Relaxed structures from a DFT study of interstitial F at the Frank partial of vacancy type in Si (Fd-3m)

They can include metastable forms and reference structures, such as a clean host or a free molecule. Learned potentials proposed many of the starting structures, and made any amorphous part.

The defect in the dipole's cell (FSi616, charge -1), relaxed in r2SCAN:
617
Lattice="21.269 -20.057 -2.2998 19.0102 20.057 1.6686 0 0 15.3992" pbc="T T T"
Si 31.851 -7.05 -0.558
Si 34.029 -6.04 -0.591
Si 34.046 -3.643 -0.617
Si 29.602 -3.142 -0.624
Si 36.282 -2.787 -0.622
Si 22.999 -13.384 -0.36
Si 23.027 -11.032 -0.363
Si 29.715 -10.601 -0.442
Si 25.256 -10.159 -0.391
Si 25.288 -7.8 -0.391
Si 20.727 -7.3 -0.351
Si 27.478 -6.79 -0.436
Si 27.505 -4.411 -0.43
Si 18.595 -1.136 -0.36
Si 18.443 -17.277 -0.344
Si 20.716 -16.524 -0.349
Si 20.743 -14.173 -0.342
Si 16.183 -13.324 -0.306
Si 16.196 -10.962 -0.296
Si 18.477 -10.343 -0.328
Si 18.49 -8.025 -0.333
Si 14.015 -6.882 -0.293
Si 20.716 -4.993 -0.341
Si 14.033 -4.548 -0.326
Si 16.338 -4.169 -0.339
Si 22.913 -4.22 -0.347
Si 22.729 -1.941 -0.272
Si 11.758 -9.717 -0.199
Si 11.727 -7.329 -0.165
Si 24.832 -1.121 -0.193
Si 7.357 -6.055 -0.088
Si 24.83 1.148 -0.108
Si 7.391 -3.637 -0.045
Si 9.661 -2.887 -0.048
Si 2.823 -0.383 0.04
Si 27.109 1.389 0.041
Si 7.315 0.438 0.129
Si 9.55 -0.349 0.242
Si 30.732 0.355 1.043
Si 32.97 -0.422 1.179
Si 30.726 -3.877 1.32
Si 32.911 -2.86 1.306
Si 13.179 -1.367 1.282
Si 39.709 -0.38 1.3
Si 37.463 0.395 1.273
Si 30.716 -6.311 1.37
Si 15.457 -1.137 1.44
Si 30.619 2.899 1.352
Si 32.887 3.653 1.356
Si 32.92 6.072 1.401
Si 26.372 -13.254 1.539
Si 26.398 -10.878 1.528
Si 28.577 -9.876 1.486
Si 28.611 -7.485 1.478
Si 24.122 -7.135 1.542
Si 26.315 -3.858 1.527
Si 15.431 1.129 1.535
Si 28.553 7.352 1.479
Si 28.52 9.738 1.514
Si 21.868 -17.287 1.572
Si 24.124 -16.488 1.567
Si 17.32 -14.124 1.61
Si 24.145 -14.125 1.561
Si 19.597 -13.422 1.587
Si 19.623 -11.083 1.591
Si 21.877 -10.314 1.566
Si 15.106 -10.097 1.637
Si 21.895 -7.981 1.567
Si 15.102 -7.752 1.627
Si 17.391 -7.243 1.595
Si 17.411 -4.945 1.588
Si 24.122 -4.806 1.561
Si 19.627 -4.226 1.587
Si 12.964 -3.655 1.597
Si 19.596 -1.92 1.582
Si 21.736 -1.15 1.648
Si 17.539 1.95 1.611
Si 26.251 4.567 1.647
Si 26.264 6.901 1.613
Si 21.799 10.354 1.649
Si 24.081 10.975 1.613
Si 24.093 13.338 1.622
Si 12.833 -10.649 1.708
Si 26.06 -1.571 1.725
Si 21.693 1.151 1.69
Si 17.359 4.229 1.683
Si 23.946 4.185 1.666
Si 12.774 4.425 1.742
Si 19.56 5.004 1.673
Si 19.548 7.311 1.678
Si 14.99 7.812 1.716
Si 21.788 8.035 1.656
Si 15.018 10.173 1.714
Si 17.248 11.045 1.686
Si 17.275 13.397 1.68
Si 19.533 14.186 1.66
Si 19.563 16.537 1.666
Si 21.837 17.29 1.659
Si 8.411 -6.998 1.821
Si 10.656 -6.371 1.785
Si 10.66 -3.952 1.835
Si 23.835 1.915 1.793
Si 12.8 6.804 1.756
Si 10.563 10.602 1.771
Si 3.976 -3.555 1.909
Si 6.247 -2.804 1.898
Si 3.999 2.799 1.943
Si 10.694 3.147 1.934
Si 6.233 3.659 1.936
Si 6.243 6.053 1.912
Si 8.421 7.053 1.881
Si 6.199 -0.391 2.028
Si 27.677 0.136 2.021
Si 3.964 0.406 1.977
Si 10.568 0.68 2.224
Si 29.722 -0.665 2.922
Si 12.605 -0.118 3.149
Si 34.086 0.405 3.13
Si 34.043 -3.643 3.237
Si 29.589 -3.131 3.242
Si 36.28 -2.786 3.226
Si 36.323 -0.392 3.185
Si 31.852 -7.04 3.298
Si 34.032 -6.039 3.262
Si 34.033 2.82 3.263
Si 36.303 3.568 3.255
Si 29.623 3.969 3.32
Si 31.866 7.019 3.342
Si 29.714 -10.592 3.405
Si 27.479 -6.789 3.417
Si 27.507 -4.409 3.434
Si 16.449 -1.9 3.389
Si 29.622 6.39 3.376
Si 18.447 -17.276 3.503
Si 20.718 -16.522 3.499
Si 20.745 -14.171 3.507
Si 23 -13.381 3.488
Si 16.186 -13.321 3.543
Si 23.03 -11.029 3.486
Si 18.48 -10.34 3.521
Si 25.258 -10.155 3.458
Si 18.495 -8.021 3.516
Si 25.289 -7.795 3.459
Si 20.734 -7.296 3.497
Si 20.728 -4.989 3.505
Si 14.031 -4.547 3.524
Si 16.336 -4.169 3.512
Si 22.929 -4.214 3.497
Si 18.59 -1.135 3.498
Si 18.541 1.165 3.543
Si 14.222 1.585 3.455
Si 25.176 7.769 3.544
Si 25.171 10.114 3.531
Si 27.443 10.672 3.455
Si 16.199 -10.959 3.553
Si 14.015 -6.881 3.557
Si 22.754 -1.934 3.571
Si 20.684 1.935 3.607
Si 27.32 3.671 3.572
Si 13.974 3.871 3.642
Si 20.652 4.241 3.597
Si 16.163 4.823 3.618
Si 22.871 4.957 3.592
Si 16.157 7.151 3.633
Si 22.888 7.256 3.58
Si 18.385 7.996 3.608
Si 18.4 10.329 3.606
Si 13.878 10.892 3.647
Si 20.655 11.097 3.579
Si 13.901 13.27 3.633
Si 20.679 13.436 3.581
Si 16.131 14.139 3.609
Si 22.957 14.138 3.556
Si 16.157 16.502 3.602
Si 18.415 17.299 3.595
Si 11.757 -9.716 3.651
Si 11.726 -7.329 3.684
Si 24.864 -1.115 3.652
Si 24.832 1.151 3.739
Si 11.666 7.498 3.695
Si 11.699 9.888 3.69
Si 7.357 -6.055 3.763
Si 7.392 -3.637 3.806
Si 9.661 -2.888 3.802
Si 9.562 6.323 3.804
Si 2.827 -0.383 3.889
Si 0.583 0.392 3.862
Si 27.11 1.383 3.892
Si 7.369 2.874 3.864
Si 9.55 3.892 3.853
Si 7.315 0.437 3.98
Si 9.55 -0.349 4.092
Si 30.737 0.366 4.903
Si 32.975 -0.417 5.032
Si 13.175 -1.367 5.132
Si 39.715 -0.379 5.145
Si 37.473 0.396 5.116
Si 30.713 -6.303 5.227
Si 30.723 -3.865 5.185
Si 32.909 -2.855 5.16
Si 30.623 2.909 5.203
Si 32.892 3.657 5.205
Si 32.922 6.076 5.25
Si 28.577 -9.874 5.336
Si 28.611 -7.483 5.332
Si 15.452 -1.137 5.292
Si 28.551 7.359 5.322
Si 21.866 -17.286 5.422
Si 24.123 -16.488 5.417
Si 24.144 -14.124 5.411
Si 19.6 -13.419 5.436
Si 26.372 -13.253 5.388
Si 19.625 -11.08 5.44
Si 26.398 -10.876 5.377
Si 21.879 -10.312 5.415
Si 21.897 -7.979 5.416
Si 17.394 -7.24 5.443
Si 24.124 -7.133 5.392
Si 17.416 -4.942 5.436
Si 24.124 -4.805 5.413
Si 19.635 -4.225 5.433
Si 26.316 -3.856 5.39
Si 12.963 -3.655 5.447
Si 19.612 -1.919 5.429
Si 15.429 1.128 5.386
Si 28.518 9.743 5.359
Si 17.325 -14.119 5.458
Si 15.109 -10.093 5.486
Si 15.105 -7.749 5.475
Si 21.757 -1.15 5.497
Si 21.7 1.15 5.541
Si 17.536 1.951 5.464
Si 17.358 4.23 5.534
Si 23.95 4.179 5.517
Si 26.255 4.562 5.5
Si 19.559 5.005 5.525
Si 26.265 6.898 5.462
Si 19.547 7.312 5.529
Si 21.787 8.037 5.508
Si 21.799 10.356 5.499
Si 17.248 11.044 5.537
Si 24.081 10.976 5.465
Si 24.093 13.338 5.473
Si 17.274 13.397 5.533
Si 19.532 14.186 5.511
Si 19.563 16.536 5.518
Si 21.837 17.29 5.51
Si 12.836 -10.645 5.557
Si 10.655 -6.372 5.635
Si 26.077 -1.567 5.582
Si 12.775 4.424 5.592
Si 12.801 6.803 5.607
Si 14.99 7.813 5.567
Si 15.018 10.173 5.568
Si 10.562 10.609 5.621
Si 8.411 -7.001 5.671
Si 10.659 -3.953 5.686
Si 6.248 -2.804 5.748
Si 23.844 1.908 5.65
Si 8.421 7.059 5.729
Si 3.977 -3.554 5.759
Si 3.962 0.407 5.827
Si 3.998 2.801 5.793
Si 10.695 3.145 5.784
Si 6.233 3.661 5.785
Si 6.243 6.056 5.761
Si 6.198 -0.391 5.878
Si 27.688 0.147 5.88
Si 10.567 0.679 6.074
Si 29.736 -0.638 6.787
Si 36.341 -0.392 7.027
Si 12.603 -0.118 7
Si 34.116 0.414 6.97
Si 34.021 -6.032 7.118
Si 34.021 -3.633 7.105
Si 29.591 -3.115 7.114
Si 36.269 -2.785 7.08
Si 34.043 2.827 7.11
Si 36.31 3.574 7.102
Si 31.84 -7.033 7.161
Si 16.453 -1.9 7.236
Si 29.622 4.002 7.158
Si 29.62 6.409 7.219
Si 31.868 7.025 7.191
Si 20.715 -16.522 7.35
Si 22.999 -13.382 7.338
Si 23.028 -11.03 7.336
Si 29.715 -10.6 7.252
Si 25.256 -10.157 7.308
Si 25.288 -7.797 7.31
Si 20.734 -7.294 7.345
Si 27.478 -6.79 7.271
Si 27.509 -4.409 7.295
Si 18.595 -1.136 7.342
Si 14.22 1.584 7.306
Si 27.444 10.668 7.306
Si 18.443 -17.274 7.355
Si 20.744 -14.172 7.357
Si 16.195 -13.31 7.392
Si 16.204 -10.951 7.403
Si 18.484 -10.335 7.37
Si 18.497 -8.018 7.365
Si 14.016 -6.881 7.406
Si 20.729 -4.988 7.354
Si 14.033 -4.547 7.373
Si 16.339 -4.169 7.36
Si 22.931 -4.216 7.351
Si 22.771 -1.935 7.424
Si 18.544 1.165 7.392
Si 27.325 3.667 7.425
Si 20.654 4.24 7.446
Si 22.873 4.957 7.441
Si 22.889 7.255 7.429
Si 25.179 7.765 7.395
Si 25.172 10.111 7.381
Si 20.655 11.097 7.43
Si 20.68 13.436 7.431
Si 22.958 14.139 7.406
Si 18.411 17.3 7.445
Si 11.758 -9.717 7.501
Si 11.727 -7.329 7.534
Si 24.889 -1.128 7.52
Si 20.688 1.933 7.457
Si 13.974 3.87 7.492
Si 16.163 4.823 7.469
Si 16.158 7.15 7.484
Si 11.665 7.5 7.544
Si 18.385 7.996 7.458
Si 11.697 9.892 7.541
Si 18.401 10.329 7.457
Si 13.876 10.896 7.499
Si 13.896 13.275 7.49
Si 16.128 14.14 7.461
Si 16.149 16.504 7.455
Si 7.357 -6.056 7.613
Si 24.845 1.141 7.595
Si 7.392 -3.638 7.656
Si 9.661 -2.888 7.652
Si 2.823 -0.382 7.74
Si 0.578 0.393 7.714
Si 7.369 2.874 7.713
Si 9.55 3.892 7.701
Si 9.562 6.323 7.651
Si 7.314 0.438 7.829
Si 27.121 1.379 7.763
Si 9.549 -0.349 7.942
Si 30.808 0.498 8.689
Si 32.994 -0.39 8.863
Si 32.865 -2.83 9.018
Si 13.178 -1.368 8.981
Si 39.708 -0.378 8.999
Si 37.464 0.398 8.972
Si 30.648 2.968 9.024
Si 30.684 -6.288 9.083
Si 30.657 -3.833 9.1
Si 15.455 -1.138 9.139
Si 32.913 3.684 9.051
Si 32.934 6.092 9.099
Si 26.37 -13.26 9.236
Si 26.394 -10.886 9.226
Si 28.576 -9.89 9.18
Si 28.605 -7.508 9.179
Si 24.118 -7.138 9.242
Si 15.43 1.128 9.236
Si 28.554 7.352 9.179
Si 28.52 9.738 9.213
Si 21.864 -17.288 9.272
Si 24.122 -16.491 9.267
Si 17.322 -14.12 9.309
Si 24.142 -14.129 9.26
Si 19.598 -13.421 9.287
Si 19.623 -11.082 9.29
Si 21.876 -10.315 9.265
Si 15.109 -10.094 9.336
Si 21.893 -7.982 9.265
Si 15.105 -7.75 9.326
Si 17.394 -7.241 9.293
Si 17.416 -4.943 9.286
Si 24.128 -4.808 9.265
Si 19.634 -4.226 9.282
Si 26.329 -3.886 9.266
Si 12.964 -3.656 9.296
Si 19.61 -1.92 9.275
Si 21.754 -1.153 9.341
Si 17.538 1.95 9.312
Si 26.268 6.892 9.314
Si 21.8 10.355 9.349
Si 24.081 10.976 9.314
Si 24.093 13.338 9.322
Si 12.835 -10.647 9.408
Si 26.121 -1.586 9.443
Si 21.703 1.148 9.39
Si 17.359 4.229 9.383
Si 23.953 4.179 9.365
Si 12.774 4.425 9.441
Si 26.26 4.555 9.353
Si 19.56 5.004 9.374
Si 19.548 7.311 9.378
Si 14.99 7.812 9.416
Si 21.788 8.036 9.357
Si 15.019 10.173 9.417
Si 17.248 11.045 9.386
Si 17.275 13.398 9.382
Si 19.533 14.187 9.361
Si 19.563 16.537 9.366
Si 21.837 17.29 9.359
Si 8.412 -7.001 9.521
Si 10.656 -6.372 9.485
Si 10.66 -3.953 9.535
Si 23.847 1.909 9.496
Si 12.801 6.803 9.455
Si 10.559 10.614 9.472
Si 3.977 -3.554 9.608
Si 6.247 -2.804 9.598
Si 3.998 2.8 9.642
Si 10.694 3.146 9.633
Si 6.233 3.66 9.634
Si 6.242 6.054 9.609
Si 8.421 7.054 9.576
Si 6.198 -0.39 9.728
Si 27.769 0.111 9.713
Si 3.962 0.406 9.677
Si 10.567 0.68 9.924
Si 29.904 -0.588 10.517
Si 12.605 -0.118 10.848
Si 34.088 0.416 10.834
Si 34.035 -3.629 10.927
Si 36.276 -2.783 10.922
Si 36.321 -0.389 10.884
Si 31.847 -7.045 10.986
Si 34.023 -6.03 10.957
Si 34.033 2.831 10.966
Si 36.303 3.572 10.955
Si 29.633 3.974 11.022
Si 31.869 7.023 11.042
Si 29.713 -10.596 11.104
Si 27.431 -6.883 11.113
Si 27.508 -4.556 11.147
Si 29.488 -3.066 11.055
Si 16.452 -1.9 11.085
Si 29.626 6.389 11.076
Si 18.44 -17.278 11.205
Si 20.712 -16.528 11.2
Si 20.738 -14.179 11.207
Si 22.991 -13.396 11.189
Si 16.188 -13.318 11.243
Si 23.015 -11.049 11.186
Si 18.481 -10.339 11.221
Si 25.238 -10.19 11.158
Si 18.495 -8.021 11.215
Si 25.253 -7.846 11.161
Si 20.733 -7.297 11.196
Si 20.728 -4.989 11.204
Si 14.033 -4.548 11.223
Si 16.338 -4.17 11.21
Si 22.93 -4.22 11.2
Si 18.594 -1.136 11.189
Si 18.544 1.164 11.241
Si 14.221 1.585 11.155
Si 25.179 7.766 11.242
Si 25.173 10.111 11.23
Si 27.445 10.668 11.156
Si 16.2 -10.957 11.253
Si 14.016 -6.882 11.256
Si 22.768 -1.938 11.266
Si 24.88 -1.123 11.346
Si 20.687 1.933 11.304
Si 27.334 3.64 11.272
Si 13.974 3.871 11.342
Si 20.655 4.239 11.295
Si 16.163 4.822 11.318
Si 22.874 4.956 11.288
Si 16.158 7.15 11.333
Si 22.89 7.255 11.278
Si 18.385 7.996 11.307
Si 18.401 10.329 11.306
Si 13.877 10.895 11.346
Si 20.655 11.097 11.279
Si 13.898 13.273 11.335
Si 20.68 13.436 11.28
Si 16.129 14.141 11.309
Si 22.958 14.139 11.256
Si 16.153 16.505 11.3
Si 18.413 17.301 11.293
Si 11.758 -9.717 11.351
Si 11.727 -7.33 11.384
Si 24.86 1.142 11.432
Si 11.665 7.498 11.392
Si 11.698 9.889 11.386
Si 7.357 -6.056 11.463
Si 7.392 -3.638 11.505
Si 9.661 -2.888 11.502
Si 9.56 6.324 11.502
Si 2.823 -0.382 11.59
Si 0.577 0.392 11.564
Si 27.144 1.341 11.586
Si 7.368 2.875 11.563
Si 9.549 3.893 11.552
Si 7.314 0.438 11.679
Si 9.549 -0.349 11.791
F 28.379 -2.094 11.948
Si 30.746 0.399 12.583
Si 32.969 -0.413 12.736
Si 13.178 -1.368 12.831
Si 39.706 -0.379 12.849
Si 37.46 0.395 12.822
Si 30.712 -6.322 12.916
Si 30.746 -3.9 12.862
Si 32.912 -2.853 12.857
Si 30.63 2.914 12.914
Si 32.892 3.667 12.909
Si 28.578 -9.888 13.041
Si 28.606 -7.504 13.027
Si 15.456 -1.137 12.989
Si 32.926 6.08 12.951
Si 28.555 7.348 13.027
Si 21.864 -17.288 13.122
Si 24.122 -16.491 13.118
Si 24.142 -14.128 13.111
Si 19.595 -13.425 13.137
Si 26.371 -13.259 13.089
Si 19.619 -11.087 13.141
Si 26.395 -10.885 13.078
Si 21.871 -10.322 13.117
Si 21.885 -7.99 13.119
Si 17.393 -7.242 13.143
Si 24.107 -7.151 13.096
Si 17.415 -4.944 13.136
Si 24.106 -4.825 13.124
Si 19.633 -4.226 13.132
Si 26.286 -3.897 13.068
Si 12.964 -3.656 13.146
Si 19.609 -1.92 13.123
Si 15.43 1.128 13.085
Si 28.521 9.736 13.062
Si 17.319 -14.125 13.16
Si 15.107 -10.096 13.186
Si 15.104 -7.751 13.176
Si 21.753 -1.152 13.184
Si 21.706 1.149 13.235
Si 17.538 1.949 13.161
Si 17.359 4.229 13.232
Si 23.952 4.178 13.212
Si 26.259 4.554 13.188
Si 19.56 5.004 13.222
Si 26.268 6.891 13.157
Si 19.548 7.311 13.227
Si 21.788 8.036 13.205
Si 21.8 10.355 13.198
Si 17.248 11.045 13.235
Si 24.081 10.976 13.163
Si 24.093 13.338 13.172
Si 17.275 13.398 13.23
Si 19.533 14.186 13.21
Si 19.563 16.537 13.215
Si 21.837 17.29 13.208
Si 12.834 -10.648 13.258
Si 10.656 -6.372 13.334
Si 26.037 -1.601 13.302
Si 23.852 1.906 13.334
Si 12.774 4.425 13.291
Si 12.8 6.803 13.305
Si 14.99 7.812 13.265
Si 15.019 10.172 13.265
Si 10.561 10.607 13.316
Si 8.412 -7.001 13.371
Si 10.66 -3.953 13.385
Si 6.247 -2.803 13.447
Si 8.42 7.057 13.428
Si 3.977 -3.554 13.458
Si 3.962 0.406 13.527
Si 3.997 2.8 13.492
Si 10.694 3.147 13.483
Si 6.233 3.66 13.485
Si 6.242 6.054 13.46
Si 6.198 -0.39 13.578
Si 27.657 0.11 13.598
Si 10.568 0.68 13.774
Si 29.723 -0.67 14.451
Si 36.323 -0.393 14.737
Si 12.605 -0.118 14.698
Si 34.09 0.407 14.682
Si 34.034 2.821 14.814
Si 36.302 3.568 14.806
Si 16.453 -1.9 14.934
Si 29.623 3.977 14.874
Si 29.622 6.393 14.93
Si 31.867 7.021 14.892
Si 14.222 1.585 15.005
Si 27.445 10.667 15.005
Si 18.545 1.164 15.089
Si 20.689 1.934 15.15
Si 27.32 3.675 15.123
Si 20.654 4.24 15.144
Si 22.873 4.956 15.136
Si 22.889 7.255 15.126
Si 25.179 7.765 15.089
Si 25.173 10.11 15.078
Si 20.655 11.097 15.129
Si 20.68 13.436 15.13
Si 22.958 14.139 15.105
Si 16.152 16.505 15.148
Si 18.412 17.3 15.143
Si 13.974 3.871 15.191
Si 16.163 4.822 15.167
Si 16.158 7.15 15.182
Si 11.665 7.499 15.242
Si 18.385 7.996 15.157
Si 11.697 9.89 15.236
Si 18.401 10.329 15.155
Si 13.876 10.895 15.194
Si 13.897 13.274 15.178
Si 16.129 14.14 15.157
Si 0.576 0.391 15.414
Si 7.369 2.875 15.413
Si 9.55 3.893 15.402
Si 9.561 6.324 15.352
